DFT results

At the HSE06 (relaxed in HSE06) level, an interstitial O2 molecule in amorphous InGaZnO4 of low density (5.53 g/cm³) (mean over sites beside voids) (remark: a learned potential made the glass; not checked against measurements, and a related check on crystals missed) shows a transition level below conduction band (0/-2) of 0.37 eV, a transition level below conduction band (0/-1) of 0.46 eV and a transition level below conduction band (-1/-2) of 0.27 eV.
According to DD-PBE0, interstitial O in amorphous In-Ga-Zn-O with an In:Ga:Zn atomic ratio of 3:1:2 (local structure when q = 0: peroxide unit, one O bound to Ga/In at 1.89/2.25 Å, the other to In/In at 2.29/2.31 Å) (remark: a learned potential made the glass; not checked against measurements, and a related check on crystals missed; a single hole may be bound too weakly; one site in one model; a lower form of another sort isn't counted) has a transition level below conduction band (0/-1) of 0.14 eV, a transition level below conduction band (-1/-2) of 2.02 eV, a transition level above valence band (0/-1) of 2.80 eV and a transition level above valence band (-1/-2) of 0.91 eV.
At the DFT (r2SCAN) level, N_O in amorphous In-Ga-Zn-O (In:Ga:Zn = 2:1:3) (fourfold O site in the pristine host, with Ga at 1.87 Å and Zn at 1.97, 2.02 and 2.20 Å) (remark: a learned potential made the glass; not checked against measurements, and a related check on crystals missed; a single hole may be bound too weakly; one site in one model) shows a transition level below conduction band (+1/0) of 0.78 eV, a transition level below conduction band (0/-1) of 0.36 eV, a transition level above valence band (+1/0) of 0.35 eV and a transition level above valence band (0/-1) of 0.78 eV.
At the hybrid DFT (HSE06) level, interstitial O in amorphous In-Ga-Zn oxide (In:Ga:Zn = 1:4:1) (at a site where it rests at charge 0 as a peroxide ion, with O bonded to Ga at 1.85 Å, and O bonded to Ga at 1.87 Å, Ga at 2.26 Å) (remark: a learned potential made the glass; not checked against measurements, and a related check on crystals missed; a single hole may be bound too weakly; one site in one model; includes a lasting rearrangement of the glass; a lower form of another sort isn't counted) shows a transition level below conduction band (0/-1) of 0.86 eV, a transition level below conduction band (-1/-2) of 1.99 eV, a transition level above valence band (0/-1) of 1.96 eV and a transition level above valence band (-1/-2) of 0.83 eV.
At the DD-PBE0 level, holes self-trapped as a peroxide in the +2 charge state in amorphous indium gallium oxide (In:Ga atomic ratio 2:1) (in a few-Å radius around an O site at the VB edge, original nearest neighbors Ga 1.94 Å, In 2.14 Å, In 2.14 Å) (remark: a learned potential made the glass; not checked against measurements, and a related check on crystals missed; one site in one model) shows a transition level below conduction band (+2/0) of 1.57 eV and a transition level above valence band (+2/0) of 1.64 eV.
At the hybrid DFT (HSE06) level, Cl_O in amorphous In-Ga-Zn-O (In:Ga:Zn = 2:2:1) (on a threefold-coordinated O site with In neighbors at 2.04, 2.06 and 2.07 Å in the pristine host) (remark: a learned potential made the glass; not checked against measurements; one site in one model) shows a transition level below conduction band (+1/-1) of -0.71 eV.
At the DFT (r2SCAN) level, oxygen interstitial (O_i) in amorphous In-Ga oxide with In:Ga = 1:2 (local structure when q = 0: peroxide unit, O–Ga/O–In = 1.95/2.20 Å for one O and 2.02/2.17 Å for the other) (remark: a learned potential made the glass; not checked against measurements, and a related check on crystals missed; the RPA puts such levels lower in energy; one site in one model) shows a transition level below conduction band (0/-2) of 0.85 eV.
At the HISS level, the Cl_O defect in a-In-Ga-O (In/Ga = 1/1) (on a threefold-coordinated O site with Ga (1.84, 1.84 Å) and In (2.18 Å) neighbors in the pristine host) (remark: a learned potential made the glass; not checked against measurements; one site in one model; the ion has left its site, so it's more like an interstitial near a neutral vacancy) shows a transition level below conduction band (+1/-1) of -0.34 eV.
According to HSE06 (relaxed in HSE06), the N_O defect in a-Ga-Zn-O (Ga/Zn = 1/5) (on O site, pre-defect bond distances to Ga/Zn/Zn = 1.81/1.86/1.92 Å) (remark: a learned potential made the glass; not checked against measurements, and a related check on crystals missed; one site in one model) has a transition level below conduction band (0/-1) of 0.63 eV and a transition level above valence band (0/-1) of 1.94 eV.
According to hybrid DFT (HSE06), a hole-induced peroxide defect (self-trapped holes, net charge +2) in amorphous In-Ga-Zn oxide of atomic ratio In:Ga:Zn = 1:1:2 (within a few Å of an O site at E$_{V}$, initial d(O–Zn) = 1.83, 1.91, 1.92 Å) (remark: a learned potential made the glass; not checked against measurements, and a related check on crystals missed; one site in one model) has a transition level below conduction band (+2/0) of 1.88 eV and a transition level above valence band (+2/0) of 0.63 eV.
At the DD-PBE0 level, an O vacancy in amorphous In-Ga-Zn oxide (In:Ga:Zn = 4:1:1) (mean over sites) (remark: a learned potential made the glass; not checked against measurements; leaves out sites that trap nothing, so probably too deep for the whole film; some of its traps are shallow in r2SCAN, and may ionise in a larger cell) shows a transition level below conduction band (+2/0) of -0.08 eV, a transition level below conduction band (+2/0, after any downhill hop at each charge) of -0.30 eV and a transition level below conduction band (+2/0, with both charges kept at one site) of 0.10 eV.
At the DFT (r2SCAN) level, (O$_{2}$)_i in amorphous In–Ga–Zn–O (In:Ga:Zn = 1:2:1) (next to a void, where at charge 0 it settles as molecular O$_{2}$ in the triplet state, both O atoms lacking bonds to metal cations) (remark: a learned potential made the glass; not checked against measurements, and a related check on crystals missed; one site in one model; in a larger cell the conduction band may take its electrons) shows a transition level below conduction band (0/-2) of 0.26 eV and a transition level below conduction band (-1/-2) of 0.00 eV.